According to HSE, the (110) surface of Sc4TiN5 [I4/mmm] (4.4 Å film) (remark: doubtful: it includes the strain energy of another functional's geometry) has a surface formation energy of 1.32 J/m2.

According to vdW-DF-cx, the (010) surface of Sn6AsTe3S2 [C2/m] (19.1 Å film) has a vacuum work function of 4.60 eV.

According to r2SCAN+SOC, the (001) surface of ε-Cu3Sn [Pmmn] (4.8 Å film) (remark: doubtful) has an average DOS within approximately ±0.2 eV of the Fermi level of 0.324 states/eV per atom.

At the HISS level, a (10-10)-oriented slab of Cr1 Ge1 Ta1 (ca. 12 Å thick, in the ordered crystal's own setting, outermost Ta sites occupied by Nb) shows a calculated bandgap of 0.00 eV.

According to TPSS, an iodine substitutional on selenium in Al2 Ge1 Se1 [I-42d] (site fraction 1/10) has a calculated largest Eg near the Fermi energy of 1.109 eV and a calculated highest occupied to lowest unoccupied eigenvalue gap of 0.000 eV.

At the r2SCAN+D3(BJ)-ATM level, an arsenic substitutional on sulfur (site 3 of 3) in Cd1 Mg1 S1 Se1 [P3m1] (site fraction 1/9) shows a substitutional energy of 3.28 eV.

At the GGA-PBEsol level, the (001) surface plane of Mo1 Nb1 Si1 [Pnma] (8.0 Å thick layer) shows a vacuum work function of 4.53 eV.

According to r²SCAN, Cd2 Hg1 S2 Te1 [I-4m2] has a calculated direct gap Eg,dir of 0.533 eV.